Computed values

* CH2 adsorbed on α-cristobalite SiO2(101) with 4.9 single silanols per nm², coverage 0.61 per nm², intact: r2SCAN+rVV10 (remark: this method missed its lab check; at best metastable, as a reacted form is lower in r2SCAN+rVV10) ΔE_ads (negative means binding) -0.53 eV
* SiH(NMe2)3 adsorbed on Si(111), with one CH3 on each top Si atom, molecular adsorption, coverage 0.87 nm⁻²: r2SCAN+rVV10 in VASP (remark: not checked against measurements) ΔE_ads (negative means binding) -0.50 eV
* H2 adsorption complex on hydroxylated wz-ZnO(10-10) (3.0 terminal OH/nm², 3.0 bridging OH/nm², 3.0 H2O/nm²), molecular adsorption, coverage 0.75 nm⁻²: ωB97M-V//r2SCAN+rVV10 (remark: not checked against measurements) ΔE_ads (negative means binding) -0.10 eV
* TiI4 adsorbed on the fluorinated m-HfO2(-111) surface with a surface F density of 18.3 nm⁻², molecular adsorption, coverage 0.76 nm⁻²: r2SCAN+rVV10 in VASP (remark: not checked against measurements; the surface is metastable, as it has a lower form; a bond of the surface opens) ΔE_ads (negative means binding) -0.58 eV
* adsorbed Si2H6 on the Mo–Si-terminated t-MoSi2(110) surface (t = tetragonal): rev-vdW-DF2 (remark: this method missed its lab check; an adsorbate has partly split) binding energy to the surface (negative if bound) -2.16 eV, formation energy w.r.t. SiH4(g) + H2(g) -2.05 eV
* CH2F2 adsorbed on Ru(0001), with a quarter layer of O in hcp hollows (2×2), coverage 0.99 per nm², intact: vdW-DF2 (remark: not checked against measurements) ΔE_ads (negative means binding) -0.34 eV
* P(NMe2)3 adsorbed on hydroxylated α-Al2O3(0001), with 15.3 bridging OH per nm², molecular adsorption, coverage 0.73 nm⁻²: r2SCAN+rVV10 (remark: not checked against measurements) ΔE_ads (negative means binding) -0.86 eV
* Mo(111) with adsorbed BH2OH: r2SCAN+rVV10//rev-vdW-DF2 (remark: the same calculation in rev-vdW-DF2 missed its lab check) binding energy to the surface (negative if bound) -2.19 eV, E_form (ref. BH3(g), H2O(g), H2(g)) -3.60 eV
* O2 on bare C-type (bixbyite) In2O3(111), molecular adsorption, coverage 0.56 nm⁻²: rev-vdW-DF2//r2SCAN+rVV10 (remark: not checked against measurements) ΔE_ads (negative means binding) -0.17 eV
* adsorbed C2H2 on clean anatase-TiO2(101), molecular adsorption, coverage 0.86 nm⁻²: r2SCAN+rVV10 ΔE_ads (negative means binding) -0.59 eV
* H2 adsorbed on Si-terminated IrSi(011) (axes b < a < c): optB88-vdW//rev-vdW-DF2 (remark: the same calculation in rev-vdW-DF2 missed its lab check) binding energy to the surface (negative if bound) -0.07 eV
* C2H6 adsorbed on 4H-SiC(0001), with one OH on each top Si atom, coverage 1.02 per nm², intact: r2SCAN+rVV10 (remark: not checked against measurements; an idealized termination) ΔE_ads (negative means binding) -0.21 eV